Calculated properties

KAsF6 (space group No. 12) was studied in DFT-r2SCAN (remark: doubtful), where its hole mass (harmonic mean over directions) equals 6.800 m_e.